DFT results

Calculations on the reaction Rh(hfac)(CO)2* → Rh(CO)2* + hfac* on Rh(211) precovered with 4.5 Si per nm² (1.78 nm² cell, hfac: hexafluoroacetylacetonate) with harmonic transition-state theory on rev-vdW-DF2 (remark: this method missed its lab check on clean surfaces' barriers; DFT didn't follow the whole path; may be too fast, as any rise to the separated fragments isn't counted) yield a log₁₀ of the forward rate constant k_f (s⁻¹) at 200 °C of 8.1, a log₁₀ of the forward rate constant k_f (s⁻¹) at 300 °C of 8.9, a log₁₀ of the forward rate constant k_f (s⁻¹) at 400 °C of 9.5 and a base-10 logarithm of the reactive sticking coefficient at 300 °C of 0.0.